formula, system, method, remark, "N 1s binding energy (referenced to the vacuum level of the adsorbate-free surface, calibrated to one measured line) [eV]", ΔEB(N 1s) relative to the substrate line [eV]
β-Si3N4 (0001) with surface densities of 6.0 nm⁻² for NH2 and 6.0 nm⁻² for NH, "N atom (in a molecule with no bond to the surface; bonded to 2 C and Ti; accepting an H bond from N; one of 4 alike) of intact adsorbed Ti(NMe2)4, surface coverage 0.67 nm⁻²", HSE06 ΔSCF on r²SCAN+rVV10 geometries, "its lab check passed, but had no case like this", 402.25, 1.81